We ran HSE06 on the Sb_Zn defect in zinc(II) oxide (defect charge +2, spin magnetic moment 1 μ_B) and found that its on-site force constant of Sb (softest direction) is 24.7 eV/Å², its on-site force constant of Sb (intermediate direction) is 27.0 eV/Å² and its on-site force constant of Sb (stiffest direction) is 27.0 eV/Å². We ran r2SCAN on the Sb_Be defect in α-beryllia (defect charge of +3) (remark: its structure depends on the supercell's size) and found that its on-site force constant of Sb (softest direction) is 41.4 eV/Å², its on-site force constant of Sb (intermediate direction) is 52.9 eV/Å² and its on-site force constant of Sb (stiffest direction) is 52.9 eV/Å².